Computed values

- beta-Si3N4 (P63/m), Re on Si's site, net spin 1 μB at charge -2 and 0 μB at charge -3: DD-r²SCAN (remark: one charge is never the lowest (negative U); such values missed their lab check) luminescence band width at 0 K for capture of an electron by the defect with charge -2 0.52 eV, full width at half maximum of the emission band at 0 K for hole capture at charge -3 0.52 eV
- aqueous Al(OH)2(H2O)-SbH2 + H3PO4 reaction (Al–Sb cleavage, AlSb cluster model), 3 added explicit waters, c(etchant) = 1 mol/L, via initial addition of the new group to the metal: r²SCAN-D4/SMD//B3LYP-D4 (remark: this method missed its lab check; includes the metal's uptake of water; the metal may hold too few waters) ΔG(separated reactants → product complex) at 25 °C -115.6 kJ mol⁻¹
- aqueous conversion of [B(C4H4O6)(OH)] (trigonal planar, singlet, ligand bound by 2 alcohol O, protonated at carboxyl O ×2) to [B(C4H4O6)(OH)(H2O)] (tetrahedral, singlet, ligand bound by 1 alcohol O and 1 carboxyl O, protonated at alcohol O and carboxyl O), balanced by liquid water; ligand, in any protonation state: L-tartrate: ωB97M-V/SMD//B3LYP-D4 with no outer waters (remark: not checked against measurements) ΔG° at 25 °C 7.3 kJ mol⁻¹
- clean Si(001)-(2×1) surface with Ge as the topmost atomic layer, reaction SiH3CH3(g) → SiH2CH3* + H* (dissociative adsorption) at the two atoms of one dimer (bare Ge and bare Ge), 2.36 nm² simulation cell: transition-state theory on rev-vdW-DF2//r²SCAN+rVV10 (remark: r2SCAN+rVV10 missed its lab check on barriers) lg(k/s⁻¹), adsorbed state → TS, at 800 °C 9.1, lg(k/s⁻¹), adsorbed state → TS, at 1000 °C 9.6
- the gas-phase dissociation TiCl(NMe2) → Ti(NMe2) + Cl: ωB97M-V//ωB97X-D3(BJ) (remark: not checked against measurements; a ground state's spin is unsure) bond dissociation energy at 0 K 5.14 eV
- Ni2SbTe2 (P63/mmc), DFT-r2SCAN optimised crystal structure: PBEsol (remark: without dispersion, so weakly bound layers or chains may lie too far apart) product of bulk resistivity and electron mean free path for current along a, with constant mean free path 14.4 ×10⁻¹⁶ Ω m², ρλ along the c axis at constant λ 43.7 ×10⁻¹⁶ Ω m², ρλ product (constant mean free path, from the direction-averaged conductivity) 18.5 ×10⁻¹⁶ Ω m²
- a-Al2O3 (7.2 OH/nm²), reaction O-H* + Hf(NMe2)4 → O-Hf(NMe2)3* + HNMe2 (Hf(NMe2)4 = tetrakis(dimethylamido)hafnium) at a full inhibitor layer of acetic acid (bound by AcOH + OH* → C2H3O2* + H2O; 5.4 per nm²), 1.11 nm² periodic slab model: rev-vdW-DF2//r²SCAN+rVV10 (remark: not checked against measurements; one patch of a glass that a learned potential made; the reference layer relaxed to a lower form; the slab has a lower form) ΔE‡ relative to the separated reactants 1.30 eV, activation energy from the adsorbed state 2.12 eV
- Al adatom on a free-standing GaSe monolayer containing a single top-layer Se vacancy: r²SCAN+rVV10 (remark: this method missed its lab check; a lower state that displaces an atom of the sheet isn't counted) E_bind at the most favourable binding site, free-atom reference, positive when bound 2.90 eV, energy at the most stable site relative to bulk Al 0.83 eV, lowest-energy-site energy with respect to an adatom on the pristine monolayer -2.11 eV
- amorphous In-Zn oxide (In:Zn = 1:3), O atom (bonded to 2 In and 2 Zn; 2.53 Å from the defect) at an O vacancy holding one H (charge -1; as H on metal; the missing O was bonded to 3 In and 1 Zn; nearest metals In at 1.7 Å, Zn at 2.0 Å, Zn at 2.2 Å, Zn at 2.7 Å and Zn at 3.0 Å): LAK on r²SCAN geometries (remark: such values missed their lab check; a learned potential made the glass; it may ionize in a larger cell; metals trap two of the electrons, and in HSE06 such forms are almost never as stable as charge +1) ¹⁷O C_Q -2.69 MHz
- AlN(0001) with three NH2 and one NH3 per four surface Al atoms, reaction Ru(tmm)(CO)3 → Ru(tmm)(CO)2* + CO (Ru(tmm)(CO)3 = tricarbonyl(trimethylenemethane)ruthenium), surface cell area 1.00 nm², p = 10 Pa: transition-state theory on r²SCAN+rVV10 (remark: this method missed its lab check on sticking probabilities; the polar slab has an unscreened field; the saddle may be that of another motion) log₁₀ of the net reaction rate per surface site (s⁻¹) at 150 °C, side reactions ignored -15.6, log₁₀ of the net reaction rate per surface site (s⁻¹) at 250 °C, side reactions ignored -12.6, log₁₀ of the net reaction rate per surface site (s⁻¹) at 350 °C, side reactions ignored -10.5, log₁₀ of the net reaction rate per surface site (s⁻¹) at 450 °C, side reactions ignored -9.0
- InGaZnO4 (P2/m), Si on Ga's site next to a vacancy of O, with its cations ordered, on the O site with 2 Ga + 2 Zn neighbours at a mean 1.99 Å, net spin 1 μB at charge +2 and 0 μB at charge +1, in a metastable form at charge +2: DD-r²SCAN (remark: one charge is never the lowest (negative U); the pair isn't bound at some charges; from an extrapolated curve; such barriers missed their lab check, and real ones can be far lower) electron capture barrier E_b (classical, CCD, initial charge state q = +2) 0.06 eV
- reaction H2* + F* → HF* + H* on Si-terminated MnP-type RhSi(011) (axes b < a < c): harmonic transition-state theory on r²SCAN+rVV10//rev-vdW-DF2 (remark: the same calculation in rev-vdW-DF2 missed its lab check on barriers; a lower path, on which other bonds change too, may exist) log10(k_f/s⁻¹) at 200 °C, per site at unit coverages -6.5, log10(k_f/s⁻¹) at 300 °C, per site at unit coverages -3.7, log10(k_f/s⁻¹) at 400 °C, per site at unit coverages -1.8, log₁₀(k_−1/s⁻¹), reverse step, per site with θ = 1 for each reacting adsorbate, T = 300 °C 7.8
- w-GaN:Sc with Sc at 25% of cation sites, (0001) epitaxial film, 0% biaxial strain, alloy modeled by one Ga36Sc12N48 SQS: r²SCAN+rVV10 mean basal-plane Born effective charge of Ga (⊥ c) 2.69 e, mean BEC of Ga along c 2.79 e, mean basal-plane Born effective charge of Sc (⊥ c) 3.02 e, mean BEC of Sc along c 3.30 e, mean basal-plane Born effective charge of N (⊥ c) -2.77 e, mean BEC of N along c -2.92 e
- C at the asymmetric 61.9° grain boundary (1 -5 5)/(-7 -1 1) (Σ17) in bcc Mo, putative ground state, 2.82 solutes/nm²: PBEsol (remark: not checked against measurements) mean E_seg per solute from the lowest-energy site in bulk Mo, negative if bound -2.32 eV
- GaAl7N8 (Cm), B replacing Ga (B_Ga), ordered alloy: HSE06 sole stable charge state 0.00 e
- transition state of the gas-phase reaction Al(CH3CH(CH3)O)(CH3)2 + Si(OH)(CH3)(OSiH3)2 → Al(OSi(CH3)(OSiH3)2)(CH3CH(CH3)O)(CH3) + CH4, singlet path; second reactant: a molecular model of a silanol beside a methyl; surface modeled: a low-k organosilicate: ωB97X-D3(BJ) breaking Al–C bond length 2.10 Å, Mayer bond order of the scissile aluminum–carbon bond 0.74, breaking H–O bond length 1.16 Å, Mayer bond order of the scissile hydrogen–oxygen bond 0.45, length of the developing aluminum–oxygen bond 1.86 Å, Mayer bond order of the incipient Al···O bond 0.65
- Pt2CuIn (P4/mmm), single-crystalline, (100) top surface, in-plane current with I ⟂ [001], specularity parameter p = 0 at all surfaces: r²SCAN + a Boltzmann size-effect model (remark: not checked against measurements; its bulk resistivity comes from a calculation that missed its lab check) square-wire resistivity at 295 K and 5 nm linewidth 42.0 micro-ohm cm, square-wire resistivity at 295 K and 10 nm linewidth 26.2 micro-ohm cm, square-wire resistivity at 295 K and 20 nm linewidth 17.7 micro-ohm cm
- the reaction cyclo[CH2CH2CH2CHCH]* → cyclo[CH2CH2CHCHCH]* + H* on Si-terminated NiSi2(111): r²SCAN+rVV10//rev-vdW-DF2 (remark: the same calculation in rev-vdW-DF2 missed its lab check) reaction barrier measured from the adsorbed reactant 1.03 eV, apparent activation energy relative to the gas-phase reactant -0.36 eV
- CH2NCH/CoAl(110) with mixed Al/Co termination: rev-vdW-DF2 (remark: this method missed its lab check) ΔE_f (vs. CH4(g), NH3(g), H2(g)) 2.30 eV
- Pt in place of one Co atom 0.1 Å below the Co/Si-terminated CoSi(100) surface: BEEF-vdW on rescaled rev-vdW-DF2 geometries (remark: the same calculation in rev-vdW-DF2 missed its lab check on pure metals) ΔE_seg (this site minus the equivalent site at 4.3 Å depth) -1.37 eV
- 4H-SiC (P63mc), B interstitial defect (B_i), M_tot = 0 μ_B at q = +1, M_tot = 1 μ_B at q = 0, metastable state at q = +1: DD-r²SCAN (remark: one charge is never the lowest (negative U); such barriers missed their lab check, and real ones can be far lower) electron capture barrier E_b (classical, CCD, initial charge state q = +1) 0.94 eV, Marcus-theory energy barrier to electron capture, initial charge +1 0.39 eV, classical activation energy for hole capture at charge 0, from the CC diagram 1.12 eV, Marcus activation energy for hole capture by the defect in charge state 0 1.36 eV
- monoclinic HfO2 (P21/c), Fe interstitial defect (Fe_i), charge -1, spin 1/2, about C1 symmetry, nucleus: Fe with 4 O at 1.95 to 2.20 Å and 5 Hf at 2.55 to 2.74 Å, part of the defect and with the most spin: DD-PBE0 on HSE06 geometries net unpaired spin inside the atomic Voronoi polyhedron 1.535 electrons
- dissociative electron attachment to gas-phase CHClBr yielding H⁻ and CClBr: ωB97M-V//ωB97X-D3(BJ) (remark: not checked against measurements) E_th (thermochemical, 0 K) 2.91 eV
- clean, stepped (001) surface of silicon (2×1, SB steps, rebonded edge), reaction Si2H6(g) → Si2H5* + H* (dissociative adsorption) at the two atoms of the upper terrace's last dimer (bare Si and bare Si), 4.73 nm² simulation cell: transition-state theory on rev-vdW-DF2//r²SCAN+rVV10 (remark: r2SCAN+rVV10 missed its lab check on barriers; the steps were kept buckled, though a level form with spins is lower in some methods) log10 of the gas-surface reaction rate in s⁻¹ per free site at a reactant gas pressure of 1 Torr and 400 °C 2.7, log10 of the gas-surface reaction rate in s⁻¹ per free site at a reactant gas pressure of 1 Torr and 600 °C 2.5, log10 of the gas-surface reaction rate in s⁻¹ per free site at a reactant gas pressure of 1 Torr and 800 °C 2.4, log10 of the gas-surface reaction rate in s⁻¹ per free site at a reactant gas pressure of 1 Torr and 1000 °C 2.3, lg(k/s⁻¹), adsorbed state → TS, at 400 °C 9.0, lg(k/s⁻¹), adsorbed state → TS, at 600 °C 9.6
- copper on W sites in the tetragonal WSi2(110) / Ti-terminated TiN(111) coincidence interface, solute at its lowest-energy site, one per 0.71 nm², with TiN strained 1.2% and 0.4% to fit a 4:9 surface-cell match at 0.2° rotation: r2SCAN (remark: an idealized interface, with no sites tried inside the TiN) d_min(Cu-Si) at the Cu solute 2.32 Å, d_min(Cu-Ti) at the Cu solute 2.62 Å, d_min(Cu-W) at the Cu solute 2.95 Å, net Bader charge of the Cu solute -0.45 e, Hirshfeld magnetic moment of the Cu solute 0.00 Bohr magnetons, copper solute atomic volume from Voronoi analysis 13.4 Å^3
- Bi⁻ + F channel of DEA to gaseous BiF: CCSD(T)//ωB97X-D3(BJ) (remark: not checked against measurements) E_th (thermochemical, 0 K) 2.82 eV
- clean Co(0001) surface, reaction [C5H7O2]* + Hf(NMe2)4 → NMe2* + [C5H7O2]Hf(NMe2)3* (Hf(NMe2)4 = tetrakis(dimethylamido)hafnium) at a full inhibitor layer of acetylacetone (enol) (bound by Hacac → C5H7O2* + ½ H2; 2.7 per nm²), surface cell area 1.47 nm², p = 10 Pa: transition-state theory on rev-vdW-DF2//r²SCAN+rVV10 (remark: not checked against measurements; a higher saddle may lie on the way; an unconfirmed saddle; with estimated vibrations) log10 of the first-order rate constant for reaction of the adsorbed species, in s⁻¹, at 250 °C -16.3
- gas-phase dissociation SnMe2(SiH3)⁺ → SnMe2⁺ + SiH3: ωB97M-V//ωB97X-D3(BJ) (remark: not checked against measurements) dissociation energy at 0 K 2.90 eV
- a free-standing (101) film of 8 cation layers cut from polar orthorhombic (Pca21) Hf0.5Zr0.5O2, polar axis c, Hf and Zr in alternate planes, with 1 × (Cl⁻ added on the positive face and H⁺ added on the negative face) per 37 Å² cell: one-shot HSE06 on r²SCAN+rVV10 orbitals and geometries (remark: not checked against measurements) surface energy (mean of both faces, relative to the crystal and free HCl at 0 K) 1.09 J/m2, energy measured from the monoclinic (P21/c) bulk and a reservoir of free HCl at 0 K 377.8 meV per cation, E_rel of the parent crystal (reference: bulk monoclinic P21/c) 66.1 meV per cation, reaction energy relative to the bare film per pair of charges added to the surfaces, with uptake of HCl (negative if favorable) -3.297 eV
- process e⁻ + Ir(CO)2 → Ir(CO)⁻ + CO (DEA, gas phase): PBE0-D3(BJ)//ωB97X-D3(BJ) (remark: not checked against measurements; includes a large, rough spin-orbit shift) E_th (thermochemical, 0 K) 1.00 eV
- Mo(110)/amorphous SiO2/Mo(110) with an excess of 1.8 O atoms nm⁻², Si atom (bonded to 3 O at 1.66 to 1.72 Å and 1 Mo at 2.63 Å; 2.3 Å into the amorphous SiO2 from the electrode's outer plane) in a stack: LAK ΔSCF on r²SCAN geometries (remark: atoms' shifts narrowly missed their lab check; one small model of the interface; the stack has a lower, rebuilt form; the oxide's binding energies are probably too high) binding energy of the silicon 2p core level from the Fermi energy, calibrated using one experimental line 102.14 eV
- a-In–Ga–Zn–O with cation ratio In:Ga:Zn = 1:4:1, Zn atom (bonded to 4 O; 3.57 Å from the defect) at an O vacancy holding one H (charge -1; as H on metal; the missing O was bonded to 1 In and 2 Ga; nearest metals Ga at 1.5 Å, In at 1.6 Å, Ga at 2.3 Å, Ga at 3.3 Å and Zn at 3.6 Å): r2SCAN (remark: such values missed their lab check; a learned potential made the glass; metals trap two of the electrons, and in HSE06 such forms are almost never as stable as charge +1) ⁶⁷Zn quadrupole coupling constant (C_Q) 30.9 MHz, η_Q 0.39